Simulation summary

* hafnium carbide HfC [Fm$\bar{3}$m, #225], stretched along [111], otherwise unconstrained: DFT-r2SCAN σ$_{true}$ (tension, ε = 1%) 4.51 GPa, σ$_{true}$ (tension, ε = 2.5%) 11.3 GPa, σ$_{true}$ (tension, ε = 5%) 22.3 GPa, σ$_{true}$ (tension, ε = 7.5%) 32.9 GPa, σ$_{true}$ (tension, ε = 10%) 42.7 GPa, σ$_{true}$ (tension, ε = 12.5%) 51.8 GPa
* zinc oxide ZnO [P6$_3$mc, #186], wurtzite-type, uniaxial tension along [0001] superimposed on a constant 4 GPa hydrostatic pressure, other stresses relaxed, stress and strain excluding the hydrostatic preload: DFT-r2SCAN σ$_{true}$ (tension, ε = 15%) 28.9 GPa, σ$_{true}$ (tension, ε = 17.5%) 33.3 GPa, σ$_{true}$ (tension, ε = 18.8%) 34.5 GPa, σ$_{true}$ (tension, ε = 20%) 34.8 GPa, σ$_{true}$ (tension, ε = 21.2%) 33.6 GPa, σ$_{true}$ (tension, ε = 22.5%) 10.4 GPa
* RuSi [Pm-3m], under a constant hydrostatic tension of 2 GPa, in tension along [111], other stresses relaxed, stress and strain counted from the hydrostatic state: DFT-PBEsol (remark: past the first instability in r2SCAN) σ$_{true}$ (tension, ε = 37.5%) 20.7 GPa, σ$_{true}$ (tension, ε = 40%) 20.6 GPa, σ$_{true}$ (tension, ε = 42.5%) 20.3 GPa
* CdSe [F-43m], in tension along [100], other stresses relaxed: DFT-PBEsol σ$_{true}$ (tension, ε = 15%) 5.48 GPa, σ$_{true}$ (tension, ε = 17.5%) 6.68 GPa, σ$_{true}$ (tension, ε = 20%) 7.92 GPa, σ$_{true}$ (tension, ε = 22.5%) 9.19 GPa, σ$_{true}$ (tension, ε = 25%) 10.5 GPa